Ac2 Ba2 Br1 I1 O4 in Amm2 by r²SCAN => formation energy -3.13 eV per atom